First-principles data

Within binary-encounter-Bethe (BEB) theory on Hartree-Fock orbitals with an ωB97M-V threshold, gaseous SnCl3(SMe) (name: trichloro(methanethiolato)tin) (remark: not checked against measurements) is found to have a total electron-impact ionization cross section at 70 eV of 18.2 Å², a total electron-impact ionization cross section at 100 eV of 17.4 Å², a total electron-impact ionization cross section at 200 eV of 13.3 Å², a total electron-impact ionization cross section at 500 eV of 7.59 Å² and a total electron-impact ionization cross section at 1000 eV of 4.54 Å².
Within binary-encounter-Bethe (BEB) theory on Hartree-Fock orbitals with an ωB97M-V threshold, gaseous MoHCl4 (name: tetrachlorohydridomolybdenum) (remark: not checked against measurements; Hartree-Fock's electronic state may differ from DFT's) is found to have a total electron-impact ionization cross section at 70 eV of 16.1 Å², a total electron-impact ionization cross section at 100 eV of 15.6 Å², a total electron-impact ionization cross section at 200 eV of 12.3 Å², a total electron-impact ionization cross section at 500 eV of 7.18 Å² and a total electron-impact ionization cross section at 1000 eV of 4.33 Å².
Within binary-encounter-Bethe (BEB) theory on Hartree-Fock orbitals with an ωB97M-V threshold, gaseous SnF(NH2)2 (name: diamidofluorotin) (remark: not checked against measurements) is found to have a total electron-impact ionization cross section at 70 eV of 9.22 Å², a total electron-impact ionization cross section at 100 eV of 9.15 Å², a total electron-impact ionization cross section at 200 eV of 7.49 Å², a total electron-impact ionization cross section at 500 eV of 4.52 Å² and a total electron-impact ionization cross section at 1000 eV of 2.77 Å².
gaseous InCl(OiPr) (name: chloro(isopropoxo)indium) was studied in binary-encounter-Bethe (BEB) theory on Hartree-Fock orbitals with an ωB97M-V threshold (remark: not checked against measurements), where its total electron-impact ionization cross section at 70 eV equals 16.0 Å², its total electron-impact ionization cross section at 100 eV equals 15.8 Å², its total electron-impact ionization cross section at 200 eV equals 12.9 Å², its total electron-impact ionization cross section at 500 eV equals 7.76 Å² and its total electron-impact ionization cross section at 1000 eV equals 4.77 Å².
Within binary-encounter-Bethe (BEB) theory on Hartree-Fock orbitals with an ωB97M-V threshold, gaseous WCl2(OH) (name: dichloro(hydroxo)tungsten) (remark: not checked against measurements; Hartree-Fock's electronic state may differ from DFT's) is found to have a total electron-impact ionization cross section at 70 eV of 12.3 Å², a total electron-impact ionization cross section at 100 eV of 12.0 Å², a total electron-impact ionization cross section at 200 eV of 9.62 Å², a total electron-impact ionization cross section at 500 eV of 5.69 Å² and a total electron-impact ionization cross section at 1000 eV of 3.46 Å².
Within binary-encounter-Bethe (BEB) theory on Hartree-Fock orbitals with an ωB97M-V threshold, gaseous CHI3 (name: triiodomethane) (remark: not checked against measurements) is found to have a total electron-impact ionization cross section at 70 eV of 17.2 Å², a total electron-impact ionization cross section at 100 eV of 15.8 Å², a total electron-impact ionization cross section at 200 eV of 11.5 Å², a total electron-impact ionization cross section at 500 eV of 6.33 Å² and a total electron-impact ionization cross section at 1000 eV of 3.73 Å².
gaseous WOCl2 (name: dichlorooxotungsten) was studied in binary-encounter-Bethe (BEB) theory on Hartree-Fock orbitals with an ωB97M-V threshold (remark: not checked against measurements; Hartree-Fock's electronic state may differ from DFT's; a ground state's spin is unsure), where its total electron-impact ionization cross section at 70 eV equals 11.1 Å², its total electron-impact ionization cross section at 100 eV equals 10.9 Å², its total electron-impact ionization cross section at 200 eV equals 8.82 Å², its total electron-impact ionization cross section at 500 eV equals 5.25 Å² and its total electron-impact ionization cross section at 1000 eV equals 3.20 Å².
gaseous B(CO) (name: carbonylboron) was studied in binary-encounter-Bethe (BEB) theory on Hartree-Fock orbitals with an ωB97M-V threshold (remark: not checked against measurements), where its total electron-impact ionization cross section at 70 eV equals 4.55 Å², its total electron-impact ionization cross section at 100 eV equals 4.51 Å², its total electron-impact ionization cross section at 200 eV equals 3.68 Å², its total electron-impact ionization cross section at 500 eV equals 2.22 Å² and its total electron-impact ionization cross section at 1000 eV equals 1.37 Å².
gaseous CHBrI (name: bromoiodomethyl radical) was studied in binary-encounter-Bethe (BEB) theory on Hartree-Fock orbitals with an ωB97M-V threshold (remark: not checked against measurements), where its total electron-impact ionization cross section at 70 eV equals 11.2 Å², its total electron-impact ionization cross section at 100 eV equals 10.4 Å², its total electron-impact ionization cross section at 200 eV equals 7.75 Å², its total electron-impact ionization cross section at 500 eV equals 4.32 Å² and its total electron-impact ionization cross section at 1000 eV equals 2.57 Å².
gaseous OsS (name: osmium monosulfide) was studied in binary-encounter-Bethe (BEB) theory on Hartree-Fock orbitals with an ωB97M-V threshold (remark: not checked against measurements; Hartree-Fock's electronic state may differ from DFT's), where its total electron-impact ionization cross section at 70 eV equals 9.54 Å², its total electron-impact ionization cross section at 100 eV equals 8.97 Å², its total electron-impact ionization cross section at 200 eV equals 6.86 Å², its total electron-impact ionization cross section at 500 eV equals 3.94 Å² and its total electron-impact ionization cross section at 1000 eV equals 2.37 Å².
gaseous IrMeCl3 (name: trichloro(methyl)iridium) was studied in binary-encounter-Bethe (BEB) theory on Hartree-Fock orbitals with an ωB97M-V threshold (remark: not checked against measurements; Hartree-Fock's electronic state may differ from DFT's), where its total electron-impact ionization cross section at 70 eV equals 16.4 Å², its total electron-impact ionization cross section at 100 eV equals 16.0 Å², its total electron-impact ionization cross section at 200 eV equals 12.8 Å², its total electron-impact ionization cross section at 500 eV equals 7.50 Å² and its total electron-impact ionization cross section at 1000 eV equals 4.55 Å².
gaseous S3 (name: trisulfur) was studied in binary-encounter-Bethe (BEB) theory on Hartree-Fock orbitals with an ωB97M-V threshold (remark: not checked against measurements), where its total electron-impact ionization cross section at 70 eV equals 10.3 Å², its total electron-impact ionization cross section at 100 eV equals 9.63 Å², its total electron-impact ionization cross section at 200 eV equals 7.18 Å², its total electron-impact ionization cross section at 500 eV equals 4.01 Å² and its total electron-impact ionization cross section at 1000 eV equals 2.38 Å².